* orthorhombic K(NH3)2NH2 (C2221, #20), electron carriers: r²SCAN + spin-orbit coupling S at carrier concentration 1e+18 cm⁻³ and T = 600 K -488 uV/K, S at carrier concentration 1e+19 cm⁻³ and T = 600 K -293 uV/K, S at carrier concentration 1e+20 cm⁻³ and T = 600 K -120 uV/K
* rhombohedral Al3O3N (R-3m, #166), electron carriers: r²SCAN + spin-orbit coupling S at carrier concentration 1e+18 cm⁻³ and T = 900 K -515 uV/K, S at carrier concentration 1e+19 cm⁻³ and T = 900 K -319 uV/K, S at carrier concentration 1e+20 cm⁻³ and T = 900 K -141 uV/K
* SrCa(SO4)2 (P-3m1): r²SCAN average electronic permittivity εel 2.40
* monoclinic Sr2V3O8 (C2/m, #12): r²SCAN+U cell volume per atom 13.1 Å3/atom
* layered antiperovskite Li7O2Br3 (I4/mmm, #139), hole transport: HSE06 + spin-orbit coupling S at carrier concentration 1e+18 cm⁻³ and T = 300 K 688 uV/K, S at carrier concentration 1e+19 cm⁻³ and T = 300 K 490 uV/K, S at carrier concentration 1e+20 cm⁻³ and T = 300 K 293 uV/K, S at carrier concentration 1e+21 cm⁻³ and T = 300 K 119 uV/K
* tetragonal CdBeS2 (P-4m2, #115): r²SCAN Cd c-axis RMS displacement at 298 K 0.098 angstrom, rms displacement of Cd perpendicular to c at 298 K 0.113 angstrom, Be c-axis RMS displacement at 298 K 0.100 angstrom, rms displacement of Be perpendicular to c at 298 K 0.104 angstrom, S c-axis RMS displacement at 298 K 0.089 angstrom, rms displacement of S perpendicular to c at 298 K 0.092 angstrom
* ScAgSn (P-62m), electrons: r²SCAN + spin-orbit coupling (remark: The undoped crystal's own electrons and holes change the coefficient by 10 μV/K or more up to 10²¹ per cm³ at 300 K, up to 10²¹ at 600 K and up to 10²¹ at 900 K, and the second set's often at heavier doping and lower temperature too. Those values, of which some even have their sign reversed, hang on the overlap, and on giving electrons and holes the same relaxation time. r2SCAN can close a real gap. HSE06 gives these bands no gap) S at carrier concentration 1e+18 cm⁻³ and T = 900 K 8 uV/K, S at carrier concentration 1e+19 cm⁻³ and T = 900 K 7 uV/K, S at carrier concentration 1e+20 cm⁻³ and T = 900 K 5 uV/K, S at carrier concentration 1e+21 cm⁻³ and T = 900 K -11 uV/K
* tetragonal Li2B4O7 (dilithium tetraborate) (I41cd, #110): r²SCAN maximum thickness-shear electromechanical coupling coefficient k² 12.0 %, highest transverse thin-film piezoelectric coefficient e31,f 0.37 C m⁻², max. energy harvesting FoM 2.2 GPa